DFT results

Formula, Symmetry, Case, Theory, Mean distance to the nearest neighbour [Å], Distance between the film's outermost nuclei [Å], Shortest distance between two atoms [Å]
theta-Al2Cu, I4/mcm, "(101) surface, 7.5 Å film", r2SCAN, 2.480, 6.201, 2.421